Relaxed structures from a DFT study of the Al-terminated θ-CuAl2(110) / 7 atomic planes of N-terminated rock-salt TaN(111) / Al-terminated θ-CuAl2(110) junction

They can include metastable forms and reference structures, such as a clean host or a free molecule. Learned potentials proposed many of the starting structures, and made any amorphous part.

One of the parted halves (Al30Cu18N28Ta21), relaxed in r2SCAN with the first 21 atoms held:
97
Lattice="8.3129 0 0 -4.0687 7.2488 0 0 0 45" pbc="T T F"
Al 1.526 0.905 33.621
Al 5.711 3.321 33.621
Al 1.584 5.738 33.621
Al 4.269 0.857 34.971
Al 7.095 0.953 34.971
Al 0.141 3.274 34.971
Al 2.968 3.369 34.971
Al 4.327 5.69 34.971
Al -1.159 5.785 34.971
Al 1.526 0.905 36.321
Al 5.711 3.321 36.321
Al 1.584 5.738 36.321
Cu 5.682 0.905 37.105
Cu 3.618 2.113 37.105
Cu 1.555 3.321 37.105
Cu -0.509 4.529 37.105
Cu -2.571 5.738 37.105
Cu 3.677 6.946 37.105
Al -0.537 2.113 37.89
Al 3.648 4.529 37.89
Al -0.48 6.946 37.89
Ta -4.045 7.221 17.804
Ta -1.106 6.122 17.916
N 3.634 0.61 18.191
N 2.436 6.846 18.262
N 0.622 1.672 18.387
N 0.129 4.696 18.394
N -2.951 5.754 18.397
N 6.038 2.742 18.51
N 3.008 3.768 18.535
Ta -0.539 3.014 19.341
Ta 1.901 5.246 19.259
Ta 4.749 3.977 19.422
Ta 5.242 0.994 19.455
Ta 2.564 1.853 19.456
N 1.853 0.375 20.739
N 1.184 3.334 20.729
N 0.873 6.464 20.724
N 7.097 1.425 20.79
N 4.232 2.506 20.812
N -1.698 4.304 20.822
N 3.585 5.365 20.755
Ta 3.739 0.623 21.74
Ta -2.829 5.958 21.942
Ta 2.74 6.905 21.906
Ta 0.567 1.501 21.959
Ta 2.82 3.688 22.095
Ta 0.109 4.735 22.065
Ta 5.992 2.834 22.237
N 5.433 0.933 23.047
N 2.37 1.981 23.135
N 4.756 4.126 23.119
N -1.037 6.243 23.094
N -0.552 3.04 23.193
N 1.947 5.297 23.181
N 8.28 0.043 23.314
Ta 1.78 0.346 24.302
Ta 1.18 3.479 24.31
Ta 3.838 5.514 24.32
Ta 0.709 6.653 24.298
N 3.623 0.727 25.379
N -2.787 5.857 25.439
N 2.935 3.96 25.598
N 0.323 4.997 25.629
N 2.455 6.754 25.639
N 0.759 1.523 25.771
Ta 3.994 2.418 26.168
N 5.987 2.814 26.159
Ta -1.522 4.663 26.163
Ta 7.222 1.142 26.391
Al 1.924 5.206 26.77
Al 1.522 1.039 27.569
Al 5.746 3.227 28.3
Cu -2.518 5.751 28.487
Cu 3.577 2.076 28.632
Cu 1.605 3.415 28.627
Cu 3.765 7.035 28.569
Cu 5.688 0.85 28.7
Cu -0.475 4.534 28.651
Al 3.582 4.67 29.242
Al -0.491 6.933 29.347
Al -0.408 2.103 29.376
Al 2.224 2.069 30.745
Al 2.318 6.918 30.728
Al -3.197 6.962 30.707
Al 5.009 2.135 30.779
Al -1.923 4.501 30.76
Al 0.891 4.595 30.75
Al 3.651 4.53 32.023
Al -0.533 2.113 32.082
Al -0.501 6.95 32.103
Cu 1.56 3.324 32.844
Cu 3.681 6.944 32.848
Cu 5.688 0.899 32.856
Cu 3.624 2.123 32.864
Cu -0.514 4.53 32.863
Cu -2.584 5.736 32.861

One of the parted halves (Al30Cu18N28Ta21), relaxed in r2SCAN with the first 21 atoms held:
97
Lattice="8.3129 0 0 -4.0687 7.2488 0 0 0 45" pbc="T T F"
Al 1.526 0.905 33.621
Al 5.711 3.321 33.621
Al 1.584 5.738 33.621
Al 4.269 0.857 34.971
Al 7.095 0.953 34.971
Al 0.141 3.274 34.971
Al 2.968 3.369 34.971
Al 4.327 5.69 34.971
Al -1.159 5.785 34.971
Al 1.526 0.905 36.321
Al 5.711 3.321 36.321
Al 1.584 5.738 36.321
Cu 5.682 0.905 37.105
Cu 3.618 2.113 37.105
Cu 1.555 3.321 37.105
Cu -0.509 4.529 37.105
Cu -2.571 5.738 37.105
Cu 3.677 6.946 37.105
Al -0.537 2.113 37.89
Al 3.648 4.529 37.89
Al -0.48 6.946 37.89
N 3.608 0.674 18.436
N 3.069 3.675 18.414
N 0.067 4.794 18.434
N 2.507 6.927 18.446
N 0.609 1.654 18.468
N 6.025 2.724 18.487
N -2.825 5.814 18.459
Ta 5.38 0.974 19.218
Ta 4.739 4.101 19.237
Ta -1.073 6.183 19.216
Ta 2.318 2.056 19.255
Ta -0.498 3.151 19.264
Ta 4.178 7.135 19.414
Ta 1.907 5.13 19.637
N 1.896 0.301 20.654
N 7.136 1.367 20.737
N 4.341 2.46 20.736
N 1.218 3.2 20.69
N -1.536 4.463 20.71
N 3.919 5.419 20.697
N 0.682 6.699 20.7
Ta 3.024 3.855 21.864
Ta 0.275 4.801 21.87
Ta 2.592 6.784 21.86
Ta 3.584 0.761 22.022
Ta -2.632 5.841 22.023
Ta 0.645 1.475 22.062
Ta 6.057 2.637 22.2
N 5.511 0.982 23.136
N 2.505 2.117 23.123
N -0.426 3.09 23.1
N 4.86 4.087 23.06
N -0.967 6.135 23.142
N 4.245 7.128 23.217
N 1.923 5.108 23.251
Ta 1.864 0.331 24.332
Ta 3.878 5.446 24.298
Ta 0.706 6.658 24.258
Ta 1.211 3.119 24.395
N -2.781 5.811 25.438
N 3.657 0.61 25.468
N 0.338 4.833 25.541
N 2.934 3.847 25.569
N 2.491 6.648 25.646
N 0.73 1.53 25.758
N 6.011 2.751 26.131
Ta -1.499 4.598 26.113
Ta 4.026 2.343 26.171
Ta 7.197 1.05 26.398
Al 1.89 5.083 26.679
Al 1.503 1.048 27.61
Al 5.742 3.24 28.297
Cu -2.528 5.763 28.465
Cu 3.574 2.084 28.636
Cu 1.602 3.43 28.632
Cu -0.484 4.549 28.616
Cu 3.776 7.064 28.605
Cu 5.691 0.866 28.698
Al 3.573 4.687 29.229
Al -0.486 6.933 29.334
Al -0.418 2.136 29.397
Al 2.222 2.084 30.743
Al -1.92 4.51 30.749
Al 0.88 4.599 30.743
Al 2.311 6.92 30.729
Al -3.192 6.972 30.719
Al 5.013 2.14 30.779
Al 3.651 4.533 32.02
Al -0.535 2.115 32.092
Al -0.502 6.95 32.096
Cu 1.561 3.328 32.847
Cu 5.684 0.899 32.858
Cu 3.623 2.126 32.861
Cu -0.513 4.532 32.862
Cu -2.584 5.736 32.859
Cu 3.678 6.945 32.851

One of the parted halves (Al30Cu18), relaxed in r2SCAN with the first 21 atoms held:
48
Lattice="8.3129 0 0 -4.0687 7.2488 0 0 0 45" pbc="T T F"
Al 3.51 1.262 6.109
Al -0.617 3.678 6.109
Al 3.568 6.095 6.109
Cu 1.417 0.054 6.893
Cu -0.647 1.262 6.893
Cu 5.603 2.47 6.893
Cu 3.539 3.678 6.893
Cu 1.476 4.886 6.893
Cu -0.588 6.095 6.893
Al 5.573 0.054 7.678
Al 1.446 2.47 7.678
Al -2.681 4.886 7.678
Al 0.004 0.006 9.028
Al 2.83 0.101 9.028
Al 4.189 2.423 9.028
Al -1.297 2.518 9.028
Al 0.062 4.839 9.028
Al 2.889 4.934 9.028
Al 5.573 0.054 10.378
Al 1.446 2.47 10.378
Al -2.681 4.886 10.378
Cu 1.417 0.054 11.138
Cu -0.647 1.262 11.138
Cu 5.603 2.47 11.138
Cu 3.539 3.678 11.138
Cu 1.475 4.886 11.138
Cu -0.588 6.094 11.138
Al 3.51 1.262 11.923
Al -0.618 3.679 11.923
Al 3.568 6.095 11.923
Al 6.265 1.235 13.248
Al 0.756 1.291 13.247
Al 2.137 3.651 13.247
Al 4.941 3.707 13.247
Al -1.99 6.067 13.248
Al 0.814 6.124 13.247
Al 3.511 1.264 14.659
Al -0.617 3.681 14.659
Al 3.569 6.097 14.658
Cu 1.418 0.056 15.371
Cu -0.646 1.264 15.371
Cu 5.604 2.472 15.371
Cu 3.54 3.68 15.371
Cu 1.476 4.889 15.371
Cu -0.587 6.097 15.371
Al 5.575 0.056 15.873
Al 1.447 2.472 15.872
Al -2.681 4.889 15.873

One of the parted halves (Al30Cu18N28Ta21), relaxed in r2SCAN with the first 21 atoms held:
97
Lattice="8.3129 0 0 -4.0687 7.2488 0 0 0 45" pbc="T T F"
Al 3.51 1.262 6.109
Al -0.617 3.678 6.109
Al 3.568 6.095 6.109
Cu 1.417 0.054 6.893
Cu -0.647 1.262 6.893
Cu 5.603 2.47 6.893
Cu 3.539 3.678 6.893
Cu 1.476 4.886 6.893
Cu -0.588 6.095 6.893
Al 5.573 0.054 7.678
Al 1.446 2.47 7.678
Al -2.681 4.886 7.678
Al 0.004 0.006 9.028
Al 2.83 0.101 9.028
Al 4.189 2.423 9.028
Al -1.297 2.518 9.028
Al 0.062 4.839 9.028
Al 2.889 4.934 9.028
Al 5.573 0.054 10.378
Al 1.446 2.47 10.378
Al -2.681 4.886 10.378
Cu -0.646 1.267 11.148
Cu 5.608 2.472 11.137
Cu 3.541 3.678 11.139
Cu 1.47 4.888 11.142
Cu -0.598 6.088 11.144
Cu 1.415 0.058 11.157
Al 3.527 1.264 11.925
Al 3.566 6.092 11.914
Al -0.627 3.68 11.957
Al 2.129 3.636 13.248
Al 0.796 6.141 13.247
Al 6.233 1.231 13.261
Al 0.743 1.298 13.278
Al 4.926 3.695 13.294
Al -1.998 6.04 13.259
Al 3.501 1.287 14.74
Al 3.53 6.055 14.664
Al -0.621 3.621 14.78
Cu 1.408 0.047 15.313
Cu 7.604 1.188 15.338
Cu 1.433 4.861 15.299
Cu 3.465 3.661 15.425
Cu -0.572 6.124 15.38
Cu 5.577 2.457 15.461
Al 5.527 4.907 16.104
Al 1.594 7.237 16.35
Al 1.406 3.429 17.278
Ta 0.053 0.081 17.603
Ta -0.916 6.124 17.866
N -2.874 5.613 18.015
N 0.695 1.825 18.208
N 2.432 6.926 18.203
N 3.689 0.639 18.413
N 2.953 3.711 18.408
N 0.239 4.624 18.373
N 6.023 2.731 18.566
Ta 4.682 3.98 19.268
Ta 5.382 0.927 19.526
Ta 2.395 1.831 19.629
Ta -0.541 2.995 19.588
Ta 1.95 5.34 19.568
N 1.81 0.1 20.622
N 1.294 3.438 20.647
N 4.271 2.455 20.716
N 3.772 5.359 20.718
N 0.652 6.508 20.711
N 7.107 1.359 20.858
N -1.642 4.278 20.873
Ta 3.651 0.59 21.808
Ta 0.692 1.549 21.82
Ta -2.707 5.882 21.781
Ta 0.228 4.816 21.919
Ta 2.59 6.776 21.91
Ta 2.904 3.642 21.99
Ta 6.195 2.727 22.365
N -0.323 3.058 23.03
N 4.733 3.955 23.148
N -1.006 6.205 23.082
N -3.86 6.988 23.121
N 5.324 0.979 23.156
N 2.357 1.904 23.157
N 1.958 5.21 23.286
Ta 1.323 3.429 24.502
Ta 1.883 0.395 24.559
Ta 3.897 5.249 24.634
Ta 0.871 6.618 24.629
Ta 4.793 2.425 24.807
N 3.627 0.647 25.387
N 3.093 3.604 25.384
N 0.094 4.789 25.439
N 0.614 1.687 25.456
N -2.861 5.987 25.641
N 2.552 6.586 25.658
Ta -1.725 4.452 26.017
Ta 7.15 1.177 26.05
N 5.999 2.662 26.558

One of the parted halves (Al30Cu18N28Ta21), relaxed in r2SCAN with the first 21 atoms held:
97
Lattice="8.3129 0 0 -4.0687 7.2488 0 0 0 45" pbc="T T F"
Al 3.51 1.262 6.109
Al -0.617 3.678 6.109
Al 3.568 6.095 6.109
Cu 1.417 0.054 6.893
Cu -0.647 1.262 6.893
Cu 5.603 2.47 6.893
Cu 3.539 3.678 6.893
Cu 1.476 4.886 6.893
Cu -0.588 6.095 6.893
Al 5.573 0.054 7.678
Al 1.446 2.47 7.678
Al -2.681 4.886 7.678
Al 0.004 0.006 9.028
Al 2.83 0.101 9.028
Al 4.189 2.423 9.028
Al -1.297 2.518 9.028
Al 0.062 4.839 9.028
Al 2.889 4.934 9.028
Al 5.573 0.054 10.378
Al 1.446 2.47 10.378
Al -2.681 4.886 10.378
Cu 5.609 2.472 11.142
Cu 3.543 3.678 11.137
Cu 1.47 4.884 11.144
Cu -0.598 6.089 11.14
Cu 1.413 0.06 11.156
Cu -0.648 1.267 11.15
Al 3.528 1.265 11.922
Al 3.564 6.092 11.914
Al -0.626 3.68 11.958
Al -2.001 6.037 13.246
Al 0.805 6.144 13.238
Al 6.241 1.235 13.275
Al 0.739 1.303 13.279
Al 2.13 3.64 13.255
Al 4.923 3.691 13.3
Al 3.502 1.298 14.741
Al 3.519 6.064 14.655
Al -0.607 3.609 14.781
Cu 1.41 0.054 15.301
Cu 1.433 4.866 15.319
Cu -0.566 6.128 15.342
Cu 7.61 1.186 15.366
Cu 3.467 3.667 15.435
Cu 5.581 2.456 15.478
Al -2.768 4.931 16.051
Al 1.621 7.228 16.403
Al 1.504 3.347 17.279
Ta 0.107 0.094 17.625
Ta -0.808 6.032 17.825
N -2.812 5.619 18.001
N 2.495 6.847 18.203
N 0.843 1.785 18.266
N 0.367 4.57 18.339
N 3.761 0.529 18.422
N 3.078 3.657 18.386
N 6.078 2.703 18.491
Ta 4.825 4.031 19.172
Ta 5.486 0.933 19.583
Ta 2.616 1.755 19.615
Ta -0.547 2.947 19.603
Ta 2.035 5.255 19.556
N 7.424 1.217 20.65
N 1.428 3.372 20.637
N 1.9 0.184 20.748
N 4.296 2.452 20.735
N 3.808 5.32 20.722
N -1.586 4.37 20.773
N 0.803 6.366 20.778
Ta 3.809 0.498 21.85
Ta -2.706 5.836 21.758
Ta 2.716 6.925 21.815
Ta 6.059 2.569 21.879
Ta 0.755 1.672 21.954
Ta 0.288 4.632 22.044
Ta 3.02 3.652 22.076
N 5.522 0.892 23.217
N 2.63 1.768 23.217
N -0.607 2.966 23.228
N 4.878 4 23.21
N 2.119 5.215 23.177
N -1.012 6.044 23.162
N -3.872 7.152 23.184
Ta 1.361 3.312 24.275
Ta 0.803 6.199 24.516
Ta 3.656 5.195 24.636
Ta 1.872 0.14 24.676
Ta 7.283 1.144 24.662
Ta 4.228 2.128 24.671
Ta -1.625 4.216 24.689
N 0.723 1.501 25.43
N -2.797 5.675 25.415
N 2.587 6.737 25.443
N 3.684 0.445 25.451
N 6.061 2.541 25.473
N 3.186 3.56 25.515
N 0.088 4.668 25.472

One of the parted halves (Al30Cu18), relaxed in r2SCAN with the first 21 atoms held:
48
Lattice="8.3129 0 0 -4.0687 7.2488 0 0 0 45" pbc="T T F"
Al 1.526 0.905 33.621
Al 5.711 3.321 33.621
Al 1.584 5.738 33.621
Al 4.269 0.857 34.971
Al 7.095 0.953 34.971
Al 0.141 3.274 34.971
Al 2.968 3.369 34.971
Al 4.327 5.69 34.971
Al -1.159 5.785 34.971
Al 1.526 0.905 36.321
Al 5.711 3.321 36.321
Al 1.584 5.738 36.321
Cu 5.682 0.905 37.105
Cu 3.618 2.113 37.105
Cu 1.555 3.321 37.105
Cu -0.509 4.529 37.105
Cu -2.571 5.738 37.105
Cu 3.677 6.946 37.105
Al -0.537 2.113 37.89
Al 3.648 4.529 37.89
Al -0.48 6.946 37.89
Al 1.524 0.902 28.127
Al 5.709 3.319 28.126
Al 1.582 5.734 28.124
Cu 5.68 0.902 28.627
Cu 3.616 2.11 28.628
Cu 1.553 3.319 28.628
Cu -0.511 4.526 28.629
Cu -2.574 5.734 28.628
Cu 3.675 6.943 28.627
Al -0.54 2.11 29.339
Al 3.645 4.527 29.34
Al -0.481 6.942 29.34
Al 2.215 2.084 30.752
Al 5.019 2.14 30.751
Al -1.912 4.5 30.752
Al 0.892 4.556 30.752
Al 2.274 6.916 30.752
Al -3.235 6.972 30.751
Al -0.538 2.113 32.075
Al 3.647 4.53 32.076
Al -0.479 6.945 32.076
Cu 5.682 0.905 32.86
Cu 3.618 2.113 32.861
Cu 1.554 3.321 32.861
Cu -0.509 4.529 32.861
Cu -2.573 5.737 32.861
Cu 3.677 6.946 32.861
